A substitutional Y impurity at the Al site complexed with a substitutional Y impurity at the Al site in wurtzite aluminum nitride (space group P6_3mc) (charge -1, spin 1/2, about Cs symmetry, nucleus: N with 4 Al at 1.87 to 1.94 Å, 3.64 Å from the atom with the most spin) was studied in DD-PBE0 on HSE06 geometries (remark: the sign means little, as η is near 1), where its quadrupolar coupling constant CQ for nitrogen-14 equals 0.16 MHz.
Within r2SCAN on HSE06 geometries, Si on B's site next to a vacancy of N in BN (space group F-43m) (charge -1, spin 1/2, about C1 symmetry, nucleus: N with 3 B at 1.54 to 1.56 Å and 1 Si at 1.89 Å, 4.03 Å from the atom with the most spin) is found to have a quadrupolar coupling constant CQ for nitrogen-14 of -1.26 MHz and a spin-up minus spin-down electron count in the atom's Voronoi cell of 0.039 electrons.
Within r2SCAN on HSE06 geometries, interstitial Rh in beta-Si3N4 (space group P63/m) (charge 0, spin 1/2, about C1 symmetry, nucleus: N with 3 Si at 1.74 to 1.76 Å and 1 Rh at 2.43 Å, 2.43 Å from the atom with the most spin) is found to have a quadrupolar coupling constant CQ for nitrogen-14 of -1.55 MHz and a spin-up minus spin-down electron count in the atom's Voronoi cell of 0.015 electrons.